First-principles data

rev-vdW-DF2 run on Cu(P(CH3)3) adsorbed on Al-terminated θ-CuAl2(001) finished: q_Bader(ads) = -0.56 e, work-function difference between the surface with and without the adsorbate, one adsorbate per 1.46 nm² = -0.83 eV, ω_max of the adsorbate (harmonic) = 3035 cm⁻¹
HSE06 on r²SCAN geometries run on a-InGaZnO4 (cooling rate 270 K/ps), In atom (neighbours O at 2.05, 2.05, 2.13, 2.33 and 2.34 Å; nearest metal Zn at 2.91 Å; 7.47 Å from the defect) at an O vacancy holding one H (charge 0; as H on metal; the missing O was bonded to 1 In, 1 Ga and 1 Zn; nearest metals Zn at 1.4 Å, Ga at 2.0 Å, In at 3.0 Å, In at 3.2 Å and Ga at 3.3 Å) (remark: a learned potential made the glass; it may ionize in a larger cell; this form is never the stable one in HSE06) finished: s-orbital spin population in the atom's PAW sphere = 0.004 electrons, spin-up minus spin-down p occupancy of the atom's PAW sphere = 0.001 electrons, d contribution to the atomic spin moment inside the PAW sphere = 0.000 electrons
rev-vdW-DF2 run on β-Si3N4(0001) covered with NH2 (6.0 nm⁻²) and NH (6.0 nm⁻²), band of the antisymmetric deformation of CH3 bonded to O (mixed with the antisymmetric deformation of CH3 bonded to C; 2 modes per cell) at the reacting site after the step N-H* + Hf(MeCp)2Me(OMe) → N-Hf(MeCp)2(OMe)* + CH4, cell area 1.5 nm² (remark: such values missed their lab check in r2SCAN+rVV10; the product may have lower forms) finished: intensity-weighted band center in the harmonic approximation = 1439 cm⁻¹
r2SCAN run on alpha-quartz SiO2 [P3_221], complex formed by interstitial oxygen and interstitial oxygen, defect charge -2, C1 point symmetry (remark: further local modes may be missing) finished: bond length r(O–O) in the defect center = 1.474 Å, net spin magnetic moment = 0 μ_B
one-shot HSE06 on r²SCAN+rVV10 orbitals and geometries run on unsupported (111) nanosheet comprising 5 cationic layers of m-HfO2 (P21/c), oxygen replaced with nitrogen on both faces, 1 × (3 out, 2 in) per face per 49 Å² cell (remark: not checked against measurements; the k-mesh can miss a band edge) finished: EA (bulk band edge, mean of both faces) = 1.63 eV
optB88-vdW//rev-vdW-DF2 run on breakdown of MoO2(C2H4)Cl already adsorbed on molybdenum (110) into MoO2Cl* and C2H4* (remark: the same calculation in rev-vdW-DF2 missed its lab check) finished: transition-state energy relative to the adsorbed reactant = 0.76 eV
r²SCAN+rVV10 run on Ru(0001) (clean surface), reaction Ru(EtCp)2 → C14H17Ru* + H* (by C-H scission; Ru(EtCp)2 = bis(ethylcyclopentadienyl)ruthenium) at a full inhibitor layer of CF3COOH (bound by CF3COOH → C2O2F3* + ½ H2; 6.3 per nm²), less one molecule per cell,, 1.57 nm² supercell (remark: the inhibitors move aside, over an unknown barrier) finished: reacting C-H distance at the transition state = 1.73 Å, reacting H-Ru distance at the transition state = 1.98 Å, reacting C-Ru distance at the transition state = 2.41 Å
TASK on r²SCAN geometries run on ZnO (P63mc) with Zr on 1.39% of the Zn sites (5.9×10²⁰ cm⁻³), periodic array of neutral dopants, at the undoped r2SCAN lattice, no spin-orbit coupling (remark: not checked against measurements) finished: scattering potential of the dopant for conduction electrons (product of cell volume and r.m.s. matrix element, wave vector change 0.40 Å⁻¹, 0.54 eV from the band edge) = 90 eV Å³
r²SCAN+rVV10 run on Zn-Ta co-doped h-BN-like GaN (33.3% Zn, 16.7% Ta of cation sites), constrained to be planar, fully relaxed, single Ga24Zn16Ta8N48 SQS finished: ECN of Ga = 3.9, mean bond length around Ga = 1.969 Å, ECN of Ta = 4.3, mean bond length around Ta = 1.992 Å, ECN of Zn = 3.5, mean bond length around Zn = 2.019 Å
ωB97M-V//ωB97X-D3(BJ) run on dissociative electron attachment to gas-phase WH2F2 yielding WHF2⁻ + H (remark: not checked against measurements; a ground state's spin is unsure) finished: thermochemical threshold at 0 K = 1.82 eV
transition-state theory on rev-vdW-DF2//r²SCAN+rVV10 run on otherwise hydrogen-covered silicon (001)-(2×1) surface with SB steps in the rebonded configuration, reaction SiH3Cl(g) → SiH3* + Cl* (dissociative adsorption) at the two atoms of the upper terrace's last dimer (bare Si and bare Si), 4.73 nm² surface cell (remark: r2SCAN+rVV10 missed its lab check on barriers) finished: log10 r (r in s⁻¹ per free site), from the gas phase at 1 Torr and 400 °C = 2.3, log10 r (r in s⁻¹ per free site), from the gas phase at 1 Torr and 600 °C = 2.3, log10 r (r in s⁻¹ per free site), from the gas phase at 1 Torr and 800 °C = 2.3, log10 r (r in s⁻¹ per free site), from the gas phase at 1 Torr and 1000 °C = 2.3, lg(k/s⁻¹), adsorbed state → TS, at 400 °C = 10.4, lg(k/s⁻¹), adsorbed state → TS, at 600 °C = 10.6
PBEsol on r²SCAN geometries run on Al3Sc [Pm-3m], vacancy-mediated lithium diffusion, Al-site substitutional–vacancy pair, vacancy also on the Al site (remark: the same calculation in r2SCAN missed its lab check) finished: diffusion activation energy at constant vacancy concentration = 1.13 eV
rev-vdW-DF2//r²SCAN+rVV10 run on restructured surface of fluorine-containing amorphous Al2O3 following uptake of 3.6 HF per nm², removal of one surface atom as H2O(g), 1.11 nm² surface cell (remark: not checked against measurements; a rebuilt layer, which a real surface needn't reach; an upper bound; one patch of a glass that a learned potential made) finished: ΔE_removal at the most favorable site found, with any ligands drawn from the surface = 1.56 eV
CCSD(T)//ωB97X-D3(BJ) run on dissociation of an isolated RuOF molecule into RuF and O⁻ upon capture of a free electron (remark: not checked against measurements; some of this molecule's thresholds have a large triples correction; a ground state's spin is unsure) finished: thermochemical threshold at 0 K = 4.02 eV
HSE06 on r²SCAN geometries run on amorphous Ga-Zn oxide (Ga:Zn = 1:2), O atom (bonded to 2 Ga and 1 Zn; to 2 Ga and 2 Zn without the defect; 3.98 Å from the defect) at interstitial H (charge +1; as a hydroxyl; nearest metals Zn at 2.3 Å, Zn at 2.4 Å, Ga at 2.5 Å, Zn at 2.5 Å and Zn at 2.6 Å) (remark: such values missed their lab check; a learned potential made the glass) finished: ¹⁷O NMR quadrupolar coupling parameter C_Q = 5.42 MHz
B2GP-PLYP-D3(BJ)//ωB97X-D3(BJ) run on Br-atom loss on electron ionization of gaseous PCl2Br (products: PCl2⁺ + Br + 2 e⁻) (remark: not checked against measurements) finished: thermochemical threshold at 0 K = 11.15 eV
HSE06 run on beta-Ga2O3, interstitial oxygen, charge +1, spin 1/2, about C1 symmetry, nucleus: Ga with 6 O at 1.90 to 2.03 Å, 2.0 Å from the atom with the most spin (remark: the isotropic part lacks core polarization) finished: ⁶⁹Ga principal hyperfine coupling constant (smallest in magnitude) = -15.4 MHz, ⁶⁹Ga principal hyperfine coupling constant (second largest in magnitude) = -22.0 MHz, gallium-69 hyperfine parameter along the principal axis of strongest coupling = -22.5 MHz
ωB97M-V//ωB97X-D3(BJ) run on gas-phase ion-pair formation e⁻ + BMe(NMe3) → B(NMe3)⁺ + CH3⁻ + e⁻ (remark: not checked against measurements) finished: thermochemical threshold at 0 K = 8.65 eV
LAK on r²SCAN geometries run on a-In–Ga–Zn–O with cation ratio In:Ga:Zn = 1:2:1, H atom (neighbours In at 1.88 Å (which has 4 O), In at 2.08 Å (5 O); nearest O at 2.77 and 2.81 Å) at an O vacancy holding one H (charge +1; as H on metal; the missing O was bonded to 2 In and 1 Ga; nearest metals In at 2.0 Å, In at 2.1 Å, Ga at 3.0 Å, In at 3.3 Å and Zn at 3.3 Å) (remark: such values missed their lab check, which had only other elements; a learned potential made the glass) finished: C_Q(²H) = 0.062 MHz, EFG tensor asymmetry = 0.10
rev-vdW-DF2//r²SCAN+rVV10 run on W(110) (clean surface), reaction Hf(OiPr)4 → C12H27HfO4* + H* (by C-H scission; Hf(OiPr)4 = tetraisopropoxohafnium) at a full inhibitor layer of butanethiol (bound by BuSH → C4H9* + S* + ½ H2; 2.7 per nm²), 1.48 nm² supercell (remark: not checked against measurements; an unconfirmed saddle) finished: transition-state energy referenced to the reactants at infinite separation = 0.56 eV, TS energy on the inhibited surface relative to that on the uninhibited surface, each at its best site = 3.33 eV